Computed values

crystal, space group, case, functional, remark, result
Rh2Si, Pnma, "off-stoichiometric, +0.2 at.% Si", RPBE + dilute-defect thermodynamics, the same calculation in r2SCAN missed its lab check on diffusion in compounds, "effective activation energy at 300 °C of diffusion by the Rh vacancy, formation plus migration (along a) 1.89 eV; effective activation energy at 300 °C of diffusion by the Si vacancy, formation plus migration (along a) 5.48 eV; effective activation energy at 300 °C of diffusion by the Si antisite-vacancy pair, formation plus migration (along a) 1.42 eV; effective activation energy at 300 °C of diffusion by the Rh interstitial, formation plus migration (along a) 5.19 eV; effective activation energy at 300 °C of diffusion by the Si interstitial, formation plus migration (along a) 2.64 eV"
RhSi, P213, 0.2 at.% excess Rh, RPBE + dilute-defect thermodynamics, the same calculation in r2SCAN missed its lab check on diffusion in compounds, "effective activation energy at 300 °C of diffusion by the Rh vacancy, formation plus migration 4.57 eV; effective activation energy at 300 °C of diffusion by the Si vacancy, formation plus migration 0.70 eV; effective activation energy at 300 °C of diffusion by the Rh antisite-vacancy pair, formation plus migration 0.62 eV; effective activation energy at 300 °C of diffusion by the Rh interstitial, formation plus migration 3.81 eV; effective activation energy at 300 °C of diffusion by the Si interstitial, formation plus migration 6.12 eV"